- beta-trisilicon tetranitride, Tc substitutional on Si (Tc_Si), charge +2, spin 1/2, about Cs symmetry, nucleus: Si with 4 N at 1.70 to 1.81 Å, 3.09 Å from the atom with the most spin, mean of 2 alike: DD-PBE0 on HSE06 geometries (remark: the isotropic part lacks core polarization) ²⁹Si isotropic hf coupling (A_xx + A_yy + A_zz)/3 -19.5 MHz, axial component b of the ²⁹Si hyperfine tensor (A∥ = a + 2b) -1.78 MHz
- near-interfacial V_O in an amorphous SiO2/InGaZnO4 bilayer, both layers amorphous, 5.6 Å from interface 2 on the amorphous SiO2 side: TASK (remark: one site in one model; shallow levels aren't counted) equilibrium charge state for E_F = E_VBM of a-InGaZnO4 2 e, stable charge q with the Fermi energy at the amorphous InGaZnO4 conduction-band edge 0.00 e
- wurtzite gallium mononitride, N vacancy neighboring a Fe substitutional on Ga (V_N–Fe_Ga), lowest-energy configuration for each charge state: r2SCAN (remark: not checked against measurements) P_min (q = -1, E_F at VBM), lowest principal value of the elastic dipole tensor P_ij (P > 0 for expansion) -12.7 eV, intermediate principal component of the defect elastic dipole in charge state -1, Fermi energy at the valence-band maximum, positive for a defect that expands the host -3.8 eV, most positive principal value of the elastic dipole tensor for charge state -1, Fermi level pinned at the VBM (positive for an expansive defect) -3.8 eV
- a single Ta adatom on Mo(110) under 3% of biaxial tension: PBEsol (remark: not checked against measurements) adatom migration barrier for hopping in the most favorable direction 0.583 eV
- amorphous In-Ga oxide (In:Ga = 2:1), O atom (bonded to 2 In and 1 Ga; 3.36 Å from the defect) at an O vacancy holding two H (charge 0; as two H on metals; the missing O was bonded to 2 In and 1 Ga; nearest metals Ga at 1.9 Å, In at 2.0 Å, In at 2.1 Å, In at 3.4 Å and In at 3.8 Å): HSE06 on r²SCAN geometries (remark: such values missed their lab check; a learned potential made the glass; the structure isn't a minimum in HSE06; includes a lasting rearrangement of the glass) ¹⁷O quadrupolar coupling constant C_Q 4.86 MHz
- zirconium(III) nitride (Fm-3m), under equibiaxial tensile strain in the (111) plane, relaxed along the normal: r2SCAN (remark: not checked against measurements; in r2SCAN an instability sets in before the peak) theoretical strength σ_th under biaxial loading (first maximum of true stress vs. strain) 46.8 GPa, biaxial ε_eng at σ_peak 17.2 %, ideal-strength-to-biaxial-modulus ratio 0.101
- hafnon (hafnium(IV) silicate), interstitial H atom neighboring the O vacancy (H_i–V_O), charge -3, atom: O with 1 Si at 1.58 Å and 1 Hf at 1.99 Å, 4.3 Å from the defect: PBEsol ΔSCF on r²SCAN geometries (remark: such values missed their lab check) O 1s XPS chemical shift relative to the defect-free host -1.54 eV
- rutile germanium(IV) oxide, vanadium substitutional on Ge, charge 0, spin 1/2, about D2h symmetry, nucleus: Ge with 6 O at 1.88 to 1.91 Å, 3.43 Å from the atom with the most spin, mean of 4 alike: PBEsol on HSE06 geometries (remark: the isotropic part lacks core polarization) isotropic ⁷³Ge hyperfine constant -9.72 MHz, anisotropic ⁷³Ge hyperfine coupling constant b (A∥ = a + 2b) -0.28 MHz
- MoI4 adsorbed on Si-terminated tetragonal MoSi2(112) precovered with 8.1 Cl per nm², 1.24 nm² cell: RPBE//rev-vdW-DF2 (remark: the same calculation in rev-vdW-DF2 missed its lab check on clean surfaces; the surface itself rearranges; it may split as it lands; an adsorbed state may be short-lived; the layer has a lower arrangement that the search missed; may include a further rebuilding of the surface; it binds differently on the clean surface) change in adsorption energy relative to the clean surface (positive = weaker binding) 1.94 eV
- SiH3(NMe2) adsorbed on fluorinated anatase TiO2(001), with 4.7 terminal F per nm², molecularly adsorbed at 0.78 per nm²: RPBE-D3//r²SCAN+rVV10 (remark: not checked against measurements; the real surface's reconstruction is left out) adsorbate binding energy E_b (more negative = stronger binding) -0.91 eV
- the gas-phase dissociation GeMe3(iPr) → GeMe3 + iPr: CCSD(T)//ωB97X-D3(BJ) (remark: not checked against measurements) dissociation energy at 0 K 3.25 eV
- the aqueous cleavage of the Sn-O bond of Sn(OH)3-OSn(OH)3 (a cluster model of SnO2) by acid hydrolysis with H3O⁺, 6 further explicit waters, etchant at 1 mol/L, hydrolysis: B3LYP-D4/C-PCM (remark: this method missed its lab check; the metal has fewer neighbors than in many solids, so may react far more easily than its film; the metal may hold too few waters; ωB97M-V's barriers on metals are below measured ones; forms with a further bridge, which can be much lower, were left out) Gibbs free energy rise ΔG (25 °C, between the two barrier-defining points of ωB97M-V) 55.2 kJ mol⁻¹
- aluminum monophosphide(111) slab (F-43m), slab thickness 19.0 Å, surface cell 1×1, ions relaxed, plane spacing d = 2.37 Å at the cut, as-cut terminations Al and P, P side, Al atom at depth 0.66 Å (outermost atom at 0): r2SCAN (remark: may depend on the slab's thickness) vertical shift from the bulk lattice site (positive towards the vacuum) 0.04 Å, in-plane shift Δr_∥ from the bulk lattice site 0.00 Å, q_Bader 2.13 e, minimum Al-P distance 2.329 Å, local magnetic moment 0.01 μ_B
- Ti2AlN (P63/mmc), Li substitutional on Ti (Li_Ti): r2SCAN q_Bader(Li) 0.86 e, atomic magnetic moment of lithium 0 μ_B, Ω_rel 0.8 Å³, minimum Li-N distance 2.09 Å
- Ru(0001) with a quarter monolayer of atomic oxygen adsorbed at hcp hollows in a (2×2) arrangement, C atom (bonded to H and 2 C; one of 5 alike) of intact adsorbed (benzene)(1,3-cyclohexadiene)ruthenium, adsorbate coverage of 0.99 per nm²: RPBE ΔSCF on r²SCAN+rVV10 geometries (remark: its lab check passed, but had no case like this; partly dissociated, with a bond stretched by over 18%; at best metastable, as a reacted form is lower) C 1s binding energy (referenced to the Fermi level, calibrated to one measured line) 283.99 eV
- the reaction SiClF2* → SiF2* + Cl* on Si/Ti-terminated Ti5Si3(0001): RPBE//rev-vdW-DF2 (remark: the program warned about an electronic state) intrinsic activation energy of the surface step, from the adsorbed reactant 0.81 eV
- amorphous ternary oxide containing indium and zinc in a mole ratio of 1 to 1, O atom (neighbours Zn at 1.97 Å (which has 4 O), In at 2.22 Å (4 O), In at 2.26 Å (5 O), In at 2.30 Å (5 O); 4.16 Å from the defect) at an O vacancy holding one H (charge 0; as H on metal; the missing O was bonded to 3 In; nearest metals In at 2.0 Å, In at 2.3 Å, Zn at 2.8 Å, In at 2.8 Å and Zn at 3.2 Å): r2SCAN (remark: not checked against measurements; a learned potential made the glass; it may ionize in a larger cell; this form is never the stable one in HSE06) A_iso(¹⁷O) -100 MHz, ¹⁷O HFC tensor principal value of least magnitude -88.0 MHz, intermediate-magnitude ¹⁷O A-tensor principal component -89.0 MHz, principal value of A(¹⁷O) with the largest magnitude -124 MHz
- bare Cu(100), surface Cu atom (bonded to 9 Cu, and to W of the adsorbate; 0.3 Å below the adsorbate-free surface's top heavy atom) beside the adsorbed product of the step WCl5 → WCl4* + Cl*, coverage 0.99 per nm²: r²SCAN ΔSCF on r²SCAN+rVV10 geometries (remark: its lab check passed, but had no case like this; may be in another magnetic state; the product may have lower forms) Cu 2p3/2 binding energy (referenced to the Fermi level, calibrated to one measured line) 932.76 eV, Cu 2p3/2 binding energy shift relative to the substrate peak -0.04 eV, initial-state component of the Cu 2p3/2 binding energy shift with respect to the substrate line 0.66 eV, final-state component of the Cu 2p3/2 CLS (referenced to the substrate line) -0.70 eV
- Ca-doped polar orthorhombic HfO2 (Pca2₁) with Ca on 6.25% of cation sites and charge-compensating vacancies on 3.12% of O sites, (001) film, equibiaxial strain 0%, one SQS realization (Hf30Ca2O62), lowest unconstrained path found for polarization switching in 32 f.u.: r2SCAN (remark: not checked against measurements; the path passes a structure below both polar states) polarization switching barrier 30.4 meV per formula unit
- layered hexagonal phase of AlN containing zinc at 16.7% and titanium at 16.7% of the cation sites, constrained to stay flat, on a wurtzite-phase (0001) template at +2% epitaxial strain, single quasirandom Al32Zn8Ti8N48 supercell: HSE06 on r²SCAN+rVV10 geometries (remark: this method missed its lab check) theoretical E_g (counting any defect levels) 1.30 eV
- one He atom on free-standing graphene with a four-atom hole (one C and its three neighbours), at the saddle point for passage through the sheet: r²SCAN+rVV10 highest harmonic wavenumber of the guest with the sheet frozen 599 cm^-1, 2nd largest harmonic wavenumber from the guest-only partial Hessian (sheet frozen) 594 cm^-1, imaginary frequency along the path in the rigid-sheet approximation 267 cm^-1
- alpha-aluminum(III) oxide (R-3c), As substitutional on O (As_O), neutral defect, S = 1/2, directionally averaged: r²SCAN + T-matrix and Boltzmann transport (remark: this method missed its lab check; leaves out scattering by the defect's spin or reorientation) κ_L at room temperature with 1 × 10¹⁷ defects/cm³ 39.5 W/m·K, κ_lat(300 K) at a defect concentration of 1×10¹⁸ cm⁻³ 39.2 W/m·K, lattice thermal conductivity κ_l (300 K, 1e19 defects/cm³) 36.7 W/m·K, lattice thermal conductivity (LTC) with 1 × 10^20 defects/cm^3 at room temperature 25.9 W/m·K, κ_L at room temperature with 1 × 10²¹ defects/cm³ 11.6 W/m·K
- H interstitial close to the Si(001)/HfO2 interface, 6.9 Å into the amorphous HfO2 from interface 2, the lower (001) face of Si against HfO2, bonded to 1 O at charge +1, bonded to 2 Hf at charge -1: HSE06 (remark: one site in one model) H–O bond length, the shortest bond of the H atom, in charge state +1 0.998 Å
- amorphous In-Ga-Zn oxide (In:Ga:Zn = 5:1:3), O atom (neighbours Ga at 1.81 Å (which has 3 O), Zn at 1.97 Å (4 O), In at 2.09 Å (6 O); 1.98 Å from the defect) at an O vacancy holding one H (charge -1; as H on metal; the missing O was bonded to 1 In, 1 Ga and 1 Zn; nearest metals Zn at 1.5 Å, In at 2.1 Å, Ga at 2.5 Å, Zn at 3.3 Å and Zn at 3.4 Å): HSE06 ΔSCF on r²SCAN geometries (remark: not checked against measurements; a learned potential made the glass; it may ionize in a larger cell; metals trap two of the electrons, and in HSE06 such forms are almost never as stable as charge +1; without the cell's charged background, about 0.2 eV higher per unit of positive charge) O 1s core-level shift (CLS) from the mean O binding energy in the pristine film -0.98 eV